{"formula": "Sr3Mg7Pt4", "sg": "C2/m", "xc": "r2SCAN", "interband ε2 (0.5 eV)": 79, "interband ε2 (0.75 eV)": 52, "interband ε2 (1 eV)": 35, "interband ε2 (1.25 eV)": 28, "interband ε2 (1.5 eV)": 23, "interband ε2 (2 eV)": 14}
{"formula": "Ag2Au5Ge2", "sg": "P-1", "xc": "r2SCAN", "interband ε2 (0.5 eV)": 91, "interband ε2 (0.75 eV)": 75, "interband ε2 (1 eV)": 64, "interband ε2 (1.25 eV)": 46, "interband ε2 (1.5 eV)": 35, "interband ε2 (2 eV)": 22}
{"formula": "Sr3BO5", "sg": "I4/mcm", "xc": "r2SCAN", "interband ε2 (0.5 eV)": 8.3, "interband ε2 (0.75 eV)": 2.3, "interband ε2 (1 eV)": 2.4, "interband ε2 (1.25 eV)": 1.4, "interband ε2 (1.5 eV)": 0.80, "interband ε2 (2 eV)": 0.48}
{"formula": "ZrRu6P4", "sg": "P-6m2", "xc": "r2SCAN", "interband ε2 (0.5 eV)": 24, "interband ε2 (0.75 eV)": 31, "interband ε2 (1 eV)": 31, "interband ε2 (1.25 eV)": 26, "interband ε2 (1.5 eV)": 27, "interband ε2 (2 eV)": 25}